DFT results

[DFT-PBEsol] F2LaLuS2 in C2/m: CBM effective mass = 0.42 m_0